Computed values

## cubic PtAl₂ [Fm-3m, cubic], CaF2-type, under pure shear stress on (111) along [11-2]
PBEsol results
remark: past the first instability in r2SCAN
true shear stress (at 30.6% shear strain): 9.80 GPa
true shear stress (at 31.5% shear strain): -6.24 GPa

## cubic ZnSe [F-43m, cubic], under (111)[11-2] shear, all other stress components relaxed
PBEsol results
true shear stress (at 21% shear strain): 3.07 GPa
true shear stress (at 24.5% shear strain): 3.32 GPa
true shear stress (at 28% shear strain): 3.54 GPa
true shear stress (at 31.5% shear strain): 3.72 GPa
true shear stress (at 35% shear strain): 3.89 GPa
true shear stress (at 38.5% shear strain): 4.05 GPa

## RuO2 [P42/mnm], rutile-type structure, in shear on (110) along [001], other stresses relaxed
r²SCAN results
remark: run without spin, though a magnetic state lies lower at the highest stress; past the first instability in r2SCAN
true shear stress (at 28% shear strain): 29.5 GPa
true shear stress (at 28.9% shear strain): 29.8 GPa

## orthorhombic Mo₂C [Pbcn, orthorhombic], ζ-Fe₂N-type, a shortest and b longest, slip plane (010), shear direction [100], other stresses zero
RPBE results
true shear stress (at 1.4% shear strain): 2.51 GPa
true shear stress (at 3.5% shear strain): 6.20 GPa
true shear stress (at 7% shear strain): 12.0 GPa
true shear stress (at 10.5% shear strain): 17.1 GPa
true shear stress (at 14% shear strain): 21.0 GPa